Formula & System & Theory & Remark & Result \\
\hline
a-SiO2 with OH coverage of 4.1 nm⁻² & C atom (in C4H12N2Zr; bonded to 3 H and N; one of 4 alike) of the adsorbed product of the step O-H* + O-Zr(NMe2)3* → (O)2Zr(NMe2)2* + HNMe2 (earlier: Zr(NMe2)4 binds at O-H and loses NMe2 as HNMe2), adsorption density 0.69 nm⁻² & r2SCAN ΔSCF on r2SCAN+rVV10 geometries & its lab check passed, but had no case like this; one small patch, and a learned potential made the glass; the surface is metastable, as it has a lower form; the product may have lower forms & carbon 1s ionisation energy referred to the adsorbate-free surface's vacuum level after calibration against a single measured line 291.17 eV \\
HfO2(-111) (monoclinic, hydroxylated, 2.3 terminal OH nm⁻² + 2.3 bridging OH nm⁻²) & C atom (bonded to 3 H and C; one of 6 alike) of intact adsorbed SiH2(NHtBu)2, adsorption density 0.76 nm⁻² & r2SCAN ΔSCF on r2SCAN+rVV10 geometries & its lab check passed, but had no case like this & carbon 1s ionisation energy referred to the adsorbate-free surface's vacuum level after calibration against a single measured line 289.39 eV \\
(2×2)-O_hcp/Ru(0001) at θ_O = 0.25 & C atom (bonded to 3 H and C; one of 3 alike) of intact adsorbed (2,4-dimethylpentadienyl)(ethylcyclopentadienyl)ruthenium, adsorption density 0.99 nm⁻² & PBEsol ΔSCF on r2SCAN+rVV10 geometries & its lab check passed, but had no case like this; the hole is probably overscreened in this small cell & Fermi-referenced C 1s XPS binding energy calibrated to a single measured peak 284.79 eV \\